monoclinic hafnium oxide, nearest-neighbor Nᵢ–Ti_Hf pair, total spin moment of 1 μB in the -2 charge state and 0 μB in the -3 charge state, with a metastable structure in the -2 charge state by DD-r²SCAN (remark: one charge is never the lowest (negative U); the same atoms are lower as another defect; such values missed their lab check) → vertical emission energy if radiative (electron capture at charge -2) 1.54 eV, vertical photoionization energy (electron release from charge -3) 5.11 eV